Calculated properties

| Crystal | Symmetry | Method | Result |
|---|---|---|---|
| orthorhombic BaSrSi | Pnma, #62 | r2SCAN | lattice parameter a 8.598 Å; b-axis lattice constant 5.252 Å; c 9.611 Å |
| monoclinic Ir2AuZn3 | P2/m, #10 | r²SCAN+D3(BJ) | DOS within ~0.4 eV of EF 0.200 states/eV per atom |